Calculated properties

With ωB97M-V/SMD//B3LYP-D4, we obtain for the first intermediate in the aqueous cleavage of the Si-F bond of SiF3-F by HO2⁻ (keeping its O-O bond) (3 further explicit waters, etchant at 1 mol/L, associative path; at this point: adduct) a Si(central)–F(leaving) Wiberg index of 0.52, an intrinsic atomic orbital partial charge on the central silicon atom of 2.04 e, an IAO partial charge of the leaving fluorine atom of -0.64 e and a WBI of the newly formed Si–O bond of 0.64. With ωB97M-V/SMD//B3LYP-D4, we obtain for the first transition state in the aqueous cleavage of the Si-F bond of Si(OH)3-F by HO2⁻ (keeping its O-O bond) (3 further explicit waters, etchant at 1 mol/L, associative path; at this point: Si-O forms) a Si(central)–F(leaving) Wiberg index of 0.55, an intrinsic atomic orbital partial charge on the central silicon atom of 1.94 e, an IAO partial charge of the leaving fluorine atom of -0.63 e and a Wiberg bond order of the Si–O bond being formed of 0.19. Calculations on the second transition state in the aqueous cleavage of the Si-F bond of Si(OH)3-F by HO2⁻ (keeping its O-O bond) (3 further explicit waters, etchant at 1 mol/L, associative path; at this point: Si-F breaks) with ωB97M-V/SMD//B3LYP-D4 yield a Si(central)–F(leaving) Wiberg index of 0.20, an intrinsic atomic orbital partial charge on the central silicon atom of 1.90 e and an IAO partial charge of the leaving fluorine atom of -0.67 e. With ωB97M-V/SMD//B3LYP-D4, we obtain for the second transition state in the aqueous cleavage of the Si-F bond of SiH3-F by OH⁻ (3 further explicit waters, etchant at 1 mol/L, associative path; at this point: Si-F breaks) a Si(central)–F(leaving) Wiberg index of 0.18, an intrinsic atomic orbital partial charge on the central silicon atom of 1.04 e and an IAO partial charge of the leaving fluorine atom of -0.67 e. Calculations on the second intermediate in the aqueous cleavage of the Si-F bond of Si(OSiH3)3-F (a cluster model of fluorinated SiO2) by water (helped by F⁻) (3 further explicit waters, etchant at 1 mol/L, associative path; at this point: adduct) with ωB97M-V/SMD//B3LYP-D4 yield a Si(central)–F(leaving) Wiberg index of 0.48, an intrinsic atomic orbital partial charge on the central silicon atom of 1.90 e and an IAO partial charge of the leaving fluorine atom of -0.65 e. Calculations on the intermediate in the aqueous cleavage of the Si-F bond of SiH2(SiH3)-F (a cluster model of silicon after a halogen's etch) by OH⁻ (3 further explicit waters, etchant at 1 mol/L, associative path; at this point: adduct) with ωB97M-V/SMD//B3LYP-D4 yield a Si(central)–F(leaving) Wiberg index of 0.35, an intrinsic atomic orbital partial charge on the central silicon atom of 0.92 e, an IAO partial charge of the leaving fluorine atom of -0.68 e and a WBI of the newly formed Si–O bond of 0.52. Calculations on the third transition state in the aqueous cleavage of the Si-F bond of SiH3-F by water (3 further explicit waters, in pure water, associative path; at this point: Si-F breaks and 2 H transfers) with ωB97M-V/SMD//B3LYP-D4 yield a Si(central)–F(leaving) Wiberg index of 0.33, an intrinsic atomic orbital partial charge on the central silicon atom of 1.04 e and an IAO partial charge of the leaving fluorine atom of -0.66 e. With ωB97M-V/SMD//B3LYP-D4, we obtain for the intermediate in the aqueous cleavage of the Si-F bond of Si(OH)3-F by NH3 (3 further explicit waters, etchant at 1 mol/L, associative path; at this point: adduct) a Si(central)–F(leaving) Wiberg index of 0.51, an intrinsic atomic orbital partial charge on the central silicon atom of 1.92 e, an IAO partial charge of the leaving fluorine atom of -0.65 e and a WBI of the newly formed Si–N bond of 0.44. Calculations on the second transition state in the aqueous cleavage of the Si-F bond of SiH2(SiH3)-F (a cluster model of silicon after a halogen's etch) by acid hydrolysis with H3O⁺ (3 further explicit waters, etchant at 1 mol/L, associative path; at this point: Si-F breaks and H transfer) with ωB97M-V/SMD//B3LYP-D4 yield a Si(central)–F(leaving) Wiberg index of 0.23, an intrinsic atomic orbital partial charge on the central silicon atom of 0.82 e and an IAO partial charge of the leaving fluorine atom of -0.55 e.